Simulation summary

cubic MgTiCu4 in No. 216, V_Cu^{0} defect, 24-atom supercell / LDA / density of states within about 0.4 eV of the Fermi energy 0.704 states/eV per atom